| Compound | Case | Functional | Remark | Result |
|---|---|---|---|---|
| Cu (111), bare | reaction Si(OH)(OtBu)3 → Si(OtBu)3* + OH* (Si(OH)(OtBu)3 = tris(tert-butoxy)(hydroxy)silane), 10 Pa gas pressure, 1.48 nm² cell | transition-state theory on r²SCAN+rVV10 | this method missed its lab check on sticking probabilities; the product can fall back, so it assumes a further step that takes 1 s; with estimated vibrations | log10 of net reaction events per site per second at 150 °C, disregarding competing reactions -10.1; log10 of net reaction events per site per second at 250 °C, disregarding competing reactions -10.5; log10 of net reaction events per site per second at 350 °C, disregarding competing reactions -11.4; log10 of net reaction events per site per second at 450 °C, disregarding competing reactions -11.9 |
| W (110), bare | reaction [C4H9S]* + MoCp2H2 → H* + [C4H9S]MoH(C5H5)2 (MoCp2H2 = bis(cyclopentadienyl)dihydridomolybdenum) at a full inhibitor layer of butanethiol (bound by BuSH → C4H9S* + ½ H2; 6.1 per nm²), less one molecule per cell,, supercell area of 1.48 nm² | rev-vdW-DF2//r²SCAN+rVV10 | not checked against measurements; from a constrained structure, not a true saddle; the reference layer relaxed to a lower form; the top may be a constrained point on the way into the layer | transition-state energy referenced to the reactants at infinite separation 2.96 eV; reaction barrier from the adsorbed state 3.42 eV |
| clean TiN(100) | reaction Mo(CO)6 → Mo(CO)5* + CO* at a full inhibitor layer of benzotriazole (bound by benzotriazole → C6H4N3* + ½ H2; 5.0 per nm²), 10 Pa gas pressure, 1.78 nm² cell | transition-state theory on rev-vdW-DF2//r²SCAN+rVV10 | not checked against measurements; from a constrained structure, not a true saddle; with estimated vibrations | log10(k/s⁻¹) from the adsorbed state at 250 °C -64.4 |
| NH2/NH-terminated amorphous Si3N4 (4.3 NH2/nm², 4.3 NH/nm²) | reaction C8H18O3P* + H2 → OctPO3H2 + H* at a full inhibitor layer of octylphosphonic acid (bound by OctPO3H2 + NH2* → PC8H18O3* + NH3; 4.3 per nm²), supercell area of 1.16 nm² | ωB97M-V//r²SCAN+rVV10 | r2SCAN+rVV10 missed its lab check on layers' densities and losses; its edge-sharing tetrahedra may be unusually reactive; one patch of a glass that a learned potential made; the slab has a lower form | transition-state energy referenced to the reactants at infinite separation 2.72 eV; largest barrier from a minimum on the path itself 2.53 eV; adsorbed-product state energy with respect to the isolated reactants 0.95 eV; reaction energy from the separated reactants to the separated products 3.38 eV; energy of desorption of the volatile product 2.42 eV |